Computed values

formula, space group, system, theory, remark, result
TiWO5, "I4/m, #87", -, r2SCAN+rVV10, -, formation energy -2.73 eV/atom
Fe3CrC2O4F12, "Cm, #8", (101) face, r2SCAN+rVV10, may be polar, surface energy 0.60 J/m2
GaSiAsO5, "Cmcm, #63", -, r2SCAN+rVV10, -, volume 17.3 Å³/atom
YFe4Si2, "Pnnm, #58", -, DFT-PBEsol, -, bulk modulus 164 GPa
AlZrMoS5, "R3m, #160", -, "PET-OMat, harmonic, on a structure that the potential relaxed and DFT didn't", -, "lowest optical phonon at Γ (negative if imaginary) by a learned potential 29 cm⁻¹; highest phonon at Γ without the LO shift by a learned potential 464 cm⁻¹; lowest phonon among the waves that double the cell (negative if imaginary) by a learned potential 14 cm⁻¹; most imaginary phonon (negative, or 0 if there is none) by a learned potential 0 cm⁻¹; top of the phonon spectrum by a learned potential 464 cm⁻¹; mean phonon frequency by a learned potential 246 cm⁻¹"
Pa2AlC2, "I4/mmm, #139", -, DFT-PBEsol, -, formation energy -0.42 eV/atom
Cr2RuSb6, "P21/c, #14", -, r2SCAN+rVV10, -, volume 22.3 Å³/atom
NbAuSn2, "P21/m, #11", -, DFT (r2SCAN), -, density 9.97 g/cm³; energy above competing phases 124 meV/atom; cohesive energy 4.12 eV/atom; states at Fermi level 0.48 per eV per atom
V2B2O5, "P-1, #2", "double counting: following, bands: pbesol, kelvin: 600", "PBEsol+DMFT at 600 K, paramagnetic", -, paramagnet's gap by DMFT 3.4 eV; paramagnet's largest lasting local moment along one axis by DMFT 2.95 μB; largest instantaneous local moment along one axis by DMFT 3.01 μB
B2 RuGa, Pm-3m, -, r2SCAN+rVV10, -, calculated band gap 0.00 eV
CuB2O4, I-42d, -, r2SCAN+U, -, formation energy -2.18 eV/atom
Cu2RhTiO6, P-1, -, DFT (r2SCAN), -, volume 10.4 Å³/atom